Calculated properties

Within r²SCAN ΔSCF on r²SCAN+rVV10 geometries, a Pt atom (in C2H6Pt; bonded to 2 C, and to 2 Si and 2 Ni of the surface) of reacted Pt(MeCp)Me3 (split into C2H6Pt (on Ni and Si), C6H7 (on Ni and Si) and CH3 (on Si)) on bare NiSi(010), in the setting Pnma, whose b is the shortest axis (coverage 0.89 per nm²) (remark: its lab check passed, but had no case like this; the thin slab distorts; the surface is metastable, as it has a lower form; its calibration, in a metal, may not carry over; other products may be lower; less sure for a transition metal in a compound) is found to have a core-level Pt 4f7/2 binding energy (from the Fermi level, calibrated to one measured line) of 72.22 eV.
A Pt atom (bonded to 4 C, and to Ta of the surface) of intact adsorbed Pt(MeCp)Me3 on distorted form of the adsorbate-free c-TaN(100) surface (adsorbate coverage of 0.65 per nm²) was studied in RPBE ΔSCF on r²SCAN+rVV10 geometries (remark: its lab check passed, but had no case like this; the thin slab distorts; the surface is metastable, as it has a lower form; partly dissociated, with a bond stretched by over 18%; the slab is probably too thin, so it may be 0.4 eV off; its calibration, in a metal, may not carry over; less sure for a transition metal in a compound), where its core-level Pt 4f7/2 binding energy (from the Fermi level, calibrated to one measured line) equals 72.88 eV.
Within RPBE ΔSCF on r²SCAN+rVV10 geometries, a surface Pt atom (bonded to 9 Pt, and to I of the adsorbate; level with the adsorbate-free surface's top heavy atom; one of 6 alike) beside reacted SiH2I2 (split into SiH (on Pt), H (on Pt) and 2 × I (on Pt)) on clean (111) surface of platinum (adsorbate coverage of 0.94 per nm²) (remark: its lab check passed, but had no case like this; other products may be lower) is found to have a core-level Pt 4f7/2 binding energy (from the Fermi level, calibrated to one measured line) of 70.98 eV and a core-level Pt 4f7/2 binding-energy shift (relative to the substrate's own line) of -0.08 eV.